Calculated properties

Within r2SCAN, against HSE06's band edges, titanium-site indium in Ba7SrTi8O24 (space group I4mm) is found to have an energy of the defect's acceptor level (E_VBM = 0) of 0.27 eV and an energy separation between the deepest defect level and the nearest band edge of 0.27 eV.
Within r2SCAN, Dy4Se7 (space group Pc) is found to have a mass per unit volume of 7.54 g/cc, an energy above the convex hull of competing phases of 41 meV per atom and a D(EF) of 0.06 per eV per atom.